Simulation summary

O_i in a-Ga₂O₃, site geometry at q = 0: peroxide, O(1)–Ga 1.92, 2.08 Å, O(2)–Ga 1.89, 2.10 Å, EF = EC, ½O₂ reference by hybrid DFT (HSE06) (remark: a learned potential made the glass; not checked against measurements, and a related check on crystals missed; one site in one model; includes a lasting rearrangement of the glass) -> formation energy (charge -2) -2.00 eV